First-principles data

compound, symmetry, case, theory, remark, result
In₇K₂, "P-3m1, No. 164", -, PBEsol, -, ω_log 6.0 meV; λL (clean limit) 56 nm; ξ0 (clean limit) 207 nm; Fermi-surface variation of the superconducting energy gap Δ 28 %; λep⟨(ħω)²⟩ 53 meV²
YTlTe₂, "R-3m, No. 166", -, r2SCAN+rVV10, -, CBM effective mass 0.61 m₀
Cd₂PdCa, "Pnma, No. 62", -, r²SCAN, -, formation enthalpy -0.5 eV/atom
In₄RbBr₅, "P4/mmm, No. 123", -, r2SCAN+rVV10, -, atomic volume 31 Å^3/atom
C14 Mn₂Sc, "P6₃/mmc, No. 194", spin-paired calculation, r²SCAN, -, formation enthalpy 0.2 eV/atom
Th₂SeS₂, "C2/m, No. 12", -, "r2SCAN, for the best-conducting or the mean polarisation", above a zero of ε1 at 0.64 eV that is too damped to count, lowest plasmon energy for the most conductive or the average polarisation 13.12 eV
MgLi₂SiS₄, "Pc, No. 7", -, r²SCAN, -, absorption length at 30.4 nm (TDDFT) 454.9 nm; absorption length at 58.4 nm (TDDFT) 25.6 nm; R(30.4 nm) from TDDFT 0.13 %; R(58.4 nm) from TDDFT 5.8 %; α⁻¹(30.4 nm)/α⁻¹(58.4 nm) 17.7
Ag₅CaP, "P4/nmm, No. 129", -, r²SCAN, -, magnetic moment per atom 0.0 μB/atom